Simulation summary

| compound | system | functional | remark | vertical level above valence band of 4H-SiC (charge 0 to +1) [eV] | relaxation energy after the vertical transition (charge 0 to +1) [eV] | mass-weighted displacement ΔQ between the charge states (+1/0) [amu^½ Å] |
|---|---|---|---|---|---|---|
| H interstitial near the SiO$_{2}$/4H-SiC(1$\bar{1}$00) interface | z = 0.9 Å into a-SiO$_{2}$ (z = 0 at interface 1), nearest bonded atoms 1 O at q = +1 and 1 O at q = -1 | HSE06 | one site in one model; a metastable level; the H stays a proton, with its electrons on the stack's own atoms; this method missed its lab check; includes rebonding | 0.06 | 1.66 | 4.6 |